formula & symmetry & theory & average volume per atom [Å³/atom] \\
\hline
PbGeCl4 & C2/m & optB88-vdW & 26.7 \\